With HSE06 hybrid DFT, we obtain for a near-interfacial O vacancy in the am-Al2O3/ZnO(11-20) heterostructure (within a-Al2O3, 4.2 Å beyond interface 2, first shell of 3 Al) (remark: one site in one model; one charge is only metastable; not converged with the cell's size; a lower structure may be missing; this method missed its lab check; includes rebonding) a vertical level above valence band of ZnO (charge +1 to +2) of 0.69 eV, a relaxation energy after the vertical transition (charge +1 to +2) of 4.57 eV and a mass-weighted displacement ΔQ between the charge states (+2/+1) of 18.2 amu^½ Å.